Calculated properties

Zn(NH3)CO3 in Pna2_1, #33 by r2SCAN+rVV10 => electron effective mass along the a axis 0.53 m_0, electron effective mass along c 0.67 m_0, electron effective mass along b 0.67 m_0
C6H2N2S2 in P-1, #2 by r2SCAN+rVV10 => me* (17° from [10−1]) 2.4 m_0, me* (6° from [1−11]) 3.2 m_0, me* (13° from [111]) 6.5 m_0
ordered Hf0.5Zr0.5Se2 in C2/m, #12 by r2SCAN+rVV10 => electron effective mass along b 0.33 m_0, electron m* at 3° relative to the c axis 0.38 m_0, CB effective mass me* at 3° from the a* direction 0.85 m_0
K2LaAcS4 in P2/m by r2SCAN+rVV10 => me* (5° from [10−1]) 0.63 m_0, electron effective mass along b 0.73 m_0, me* (4° from [101]) 0.77 m_0
copper(II) hydroxide iodate in Pnma, #62 by r2SCAN+rVV10 => electron effective mass along b 4.2 m_0, electron effective mass along the a axis 7.0 m_0, electron effective mass along c 21 m_0
PbLi2KF8 in P-1, #2 by r2SCAN => me* (18° from [1−10]) 3.5 m_0, me* (18° from [110]) 13 m_0
Rb4ZnSi2O7 in P-1 by r2SCAN => me* (20° from [111]) 0.49 m_0, me* (13° from [1−11]) 0.52 m_0, me* (10° from [10−1]) 0.59 m_0
CaTiO5P in C2/c, #15 by r2SCAN+U => electron effective mass along c 0.72 m_0, me* (⊥ bc) 12 m_0
HfMnSr2Se5 in Cmc2_1, #36 by r2SCAN+rVV10 => electron effective mass along the a axis 0.20 m_0, electron effective mass along c 1.1 m_0, electron effective mass along b 5.1 m_0
C15H10N4O2 in P-1, #2 by r2SCAN+rVV10 => CB effective mass me* at 15° from the a* direction 2.0 m_0, electron effective mass at 13° from the b axis 5.2 m_0
TaCs2F7 in C2/c, #15 by r2SCAN => electron m* at 2° relative to the c axis 12 m_0, electron effective mass along b 41 m_0
C11H12Cl2N2OS in P-1, #2 by r2SCAN+rVV10 => conduction-band effective mass at 12° from the a axis 11 m_0, electron effective mass at 3° from the b axis 38 m_0